compound  space group  functional  pressure dependence of the mean index of refraction d⟨n⟩/dP [10⁻³ per GPa]  max. stress optical coefficient (SOC) [per TPa]  maximum M2 (longitudinal acoustic mode) [10⁻¹⁵ s³/kg]  maximum Brillouin figure of merit n⁷p²/(ρv) [10⁻⁹ m² s/kg]
Li2AgBiSe3  Cc  r²SCAN+rVV10  58.83  68.58  437.1  2501.4